Computed values

Q: What does B2GP-PLYP-D3(BJ)//ωB97X-D3(BJ) give for the gas-phase dissociative ionization e⁻ + Ru(dmae)2 → Ru(dmae) + dmae⁺ (rearranged) + 2 e⁻ (dmae: 2-dimethylaminoethoxo) (remark: not checked against measurements; a ground state's spin is unsure; spin-contaminated)?
A: The thermochemical onset at 0 K is 10.10 eV.

Task: estimate the B2GP-PLYP-D3(BJ)//ωB97X-D3(BJ) result for the gas-phase dissociative ionization e⁻ + B(allyl)Cl2 → B(allyl)Cl + Cl⁺ + 2 e⁻ (remark: not checked against measurements).
Answer: thermochemical onset at 0 K 17.46 eV

Q: What does PBE0-D3(BJ)//ωB97X-D3(BJ) give for the MoCl2Br2⁺ + Cl + 2e⁻ channel in electron ionization of gaseous MoCl3Br2 (remark: not checked against measurements)?
A: The thermochemical onset at 0 K is 10.44 eV.

Task: estimate the ωB97M-V//ωB97X-D3(BJ) result for the gas-phase dissociative ionization e⁻ + TaMeCl4 → TaMeCl3 + Cl⁺ + 2 e⁻ (remark: not checked against measurements).
Answer: thermochemical onset at 0 K 16.75 eV

Task: estimate the CCSD(T)//ωB97X-D3(BJ) result for dissociative electron attachment to gas-phase HfF2 yielding HfF⁻ + F (remark: not checked against measurements; the spin-orbit correction may lower a closed shell slightly too much).
Answer: thermochemical onset at 0 K 6.69 eV

Task: estimate the B2GP-PLYP-D3(BJ)//ωB97X-D3(BJ) result for the electron-induced loss of a singly charged hydrogen cation from gas-phase HCOF leaving neutral FCO and 2 free electrons (remark: not checked against measurements).
Answer: thermochemical onset at 0 K 17.79 eV

Q: What does r²SCAN-D4//ωB97X-D3(BJ) give for the gas-phase dissociative ionization e⁻ + SiMe2(NHSiMe3) → SiMe2⁺ + NHSiMe3 + 2 e⁻ (remark: not checked against measurements)?
A: The thermochemical onset at 0 K is 11.31 eV.

Task: estimate the ωB97M-V//ωB97X-D3(BJ) result for the gas-phase ion-pair formation e⁻ + GaMe(NH2) → Ga(NH2)⁺ + CH3⁻ + e⁻ (remark: not checked against measurements).
Answer: thermochemical onset at 0 K 9.51 eV

Task: estimate the r²SCAN-D4//ωB97X-D3(BJ) result for the gas-phase ion-pair formation e⁻ + TiF3(NMe2) → TiF2(NMe2)⁺ + F⁻ + e⁻ (remark: not checked against measurements).
Answer: thermochemical onset at 0 K 10.05 eV

Q: What does ωB97M-V//ωB97X-D3(BJ) give for the gas-phase dissociative ionization e⁻ + BCl3(NCMe) → BCl3 + MeCN⁺ + 2 e⁻ (NCMe: acetonitrile) (remark: not checked against measurements)?
A: The thermochemical onset at 0 K is 12.18 eV.

Task: estimate the ωB97M-V//ωB97X-D3(BJ) result for dissociative ionization of gaseous IrH by electron impact to give Ir + H⁺ + 2 e⁻ (remark: not checked against measurements; includes a large, rough spin-orbit shift).
Answer: thermochemical onset at 0 K 16.48 eV

Q: What does r²SCAN-D4//ωB97X-D3(BJ) give for the electron-induced heterolytic cleavage HfOBr2 → HfBr2⁺ + O⁻ in the gas phase (remark: not checked against measurements)?
A: The thermochemical onset at 0 K is 13.26 eV.

Q: What does B2GP-PLYP-D3(BJ)//ωB97X-D3(BJ) give for dissociative electron attachment to gas-phase CuF(NH2) yielding F⁻ and Cu(NH2) (remark: not checked against measurements; the double hybrid and the other functionals disagree)?
A: The thermochemical onset at 0 K is 0.06 eV.

Task: estimate the B2GP-PLYP-D3(BJ)//ωB97X-D3(BJ) result for the gas-phase dissociative ionization e⁻ + HfF3(NH2) → HfF3⁺ + NH2 + 2 e⁻ (remark: not checked against measurements).
Answer: thermochemical onset at 0 K 12.68 eV

Q: What does PBE0-D3(BJ)//ωB97X-D3(BJ) give for the gas-phase dissociative ionization e⁻ + Al(SiH3)Cl → Al(SiH3)⁺ + Cl + 2 e⁻ (remark: not checked against measurements)?
A: The thermochemical onset at 0 K is 11.21 eV.

Task: estimate the PBE0-D3(BJ)//ωB97X-D3(BJ) result for the gas-phase dissociative ionization e⁻ + MgCl(NEt2) → MgCl + NEt2⁺ (rearranged) + 2 e⁻ (remark: not checked against measurements).
Answer: thermochemical onset at 0 K 7.99 eV

Task: estimate the ωB97M-V//ωB97X-D3(BJ) result for the gas-phase ion-pair formation e⁻ + MoO2Cl → MoOCl⁺ + O⁻ + e⁻ (remark: not checked against measurements; unsure, as CCSD(T) disagrees).
Answer: thermochemical onset at 0 K 12.84 eV

Task: estimate the r²SCAN-D4//ωB97X-D3(BJ) result for the gas-phase dissociative electron attachment e⁻ + Nb(NtBu)(OH)3 → Nb(OH)3 + NtBu⁻ (remark: not checked against measurements; a ground state's spin is unsure).
Answer: thermochemical onset at 0 K 5.58 eV

Task: estimate the B2GP-PLYP-D3(BJ)//ωB97X-D3(BJ) result for the gas-phase dissociative electron attachment e⁻ + AlMe3(thf) → AlMe2(thf)⁻ (as loosely held pieces) + CH3 (thf: tetrahydrofuran) (remark: not checked against measurements).
Answer: thermochemical onset at 0 K 3.40 eV

Task: estimate the B2GP-PLYP-D3(BJ)//ωB97X-D3(BJ) result for the gas-phase ion-pair formation e⁻ + dmap → CH2NMe2⁻ + MeCHO⁺ + e⁻ (parent molecule: 1-dimethylamino-2-propoxyl radical) (remark: not checked against measurements).
Answer: thermochemical onset at 0 K 10.36 eV

Q: What does B2GP-PLYP-D3(BJ)//ωB97X-D3(BJ) give for the gas-phase dissociative ionization e⁻ + Mg(OH)(OMe) → Mg(OMe) + OH⁺ + 2 e⁻ (remark: not checked against measurements)?
A: The thermochemical onset at 0 K is 17.53 eV.

Q: What does ωB97M-V//ωB97X-D3(BJ) give for the gas-phase ion-pair formation e⁻ + HfCl(NMe2) → HfCl⁺ + NMe2⁻ + e⁻ (remark: not checked against measurements; the spin-orbit correction may lower a closed shell slightly too much; spin-contaminated)?
A: The thermochemical onset at 0 K is 10.55 eV.

Q: What does ωB97M-V//ωB97X-D3(BJ) give for dissociative electron attachment to gas-phase SiOF2 yielding SiOF⁻ + F (remark: not checked against measurements)?
A: The thermochemical onset at 0 K is 3.17 eV.

Q: What does PBE0-D3(BJ)//ωB97X-D3(BJ) give for the CHF2CF⁺ + H + 2e⁻ channel in electron ionization of gaseous CHF2CHF (parent molecule: 1,2,2-trifluoroethyl radical) (remark: not checked against measurements)?
A: The thermochemical onset at 0 K is 14.05 eV.